Simulation summary

orthorhombic gallium(III) selenide (space group No. 44); r²SCAN+rVV10; calculated smallest valence-to-conduction band separation at the same k-point 1.20 eV; vs measured: Ga2Se3 (α, sphalerite, F-43m): smallest direct gap 2.1 eV
CrV(PO4)2F2 (space group P-1), at 600 K; r²SCAN+U; phonon frequency below which 50% of the heat is carried 88 cm-1; phonon frequency below which 90% of the heat is carried 346 cm-1
monoclinic Ga4SnO8 (space group No. 12), at 300 kelvin; r²SCAN; phonon frequency at 50% of cumulative κ_lat (grain size 100 nm) 114 cm-1; phonon frequency at 90% of cumulative κ_lat (grain size 100 nm) 248 cm-1
trigonal BaPdTeO6 (space group No. 149), at 300 kelvin; r²SCAN; κ_L along a 10 W/m-K; κ_ph ∥ b 10 W/m-K; κ_lat (c axis) 4.4 W/m-K
GeP2 (space group Pbam); r²SCAN+rVV10; axial strain ε_a (%) at a volume strain of 1% 0.54; percentage b-axis strain at 1% volumetric strain 0.43; percentage change in lattice constant c for a volume change of 1% 0.03
monoclinic Ag2Ga2Te3S (space group No. 5); r²SCAN and r²SCAN+rVV10 (remark: signs depend on the cell's orientation); Pockels coefficient r61 3.46 pm/V; Pockels coefficient r22 -0.35 pm/V
CaRuO3 (space group Cmcm), at 300 K; r²SCAN; phonon frequency below which 50% of the heat is carried 115 cm-1; phonon frequency below which 90% of the heat is carried 285 cm-1
cubic MnGaCr4S8 (space group No. 216), at 300 kelvin; r²SCAN; phonon frequency at 50% of cumulative κ_lat (grain size 100 nm) 77 cm-1; phonon frequency at 90% of cumulative κ_lat (grain size 100 nm) 191 cm-1
monoclinic Ti2V2O7 (space group No. 12); r²SCAN+U (remark: has imaginary modes); most imaginary phonon frequency -88 cm-1; max. phonon frequency 1016 cm-1; highest zone-centre LO frequency 1016 cm-1
kyanite-type Al2GeO5 (space group P-1); r²SCAN (remark: without LO-TO splitting); top zone-centre optical mode 881 cm-1
corundum-type indium oxide (space group No. 167), at 300 kelvin; r²SCAN; phonon thermal conductivity in the a direction inside one 100 nm grain 8.1 W/m-K; lattice thermal conductivity κ_L of an individual 100 nm crystallite along the b axis 8.1 W/m-K; c-axis lattice thermal conductivity of a single 100 nm grain 7.3 W/m-K
rhombohedral CaMnF6 (space group No. 148); r²SCAN+U; average on-site IFC (Ca) 136 N/m; average on-site IFC (Mn) 669 N/m; average on-site IFC (F) 148 N/m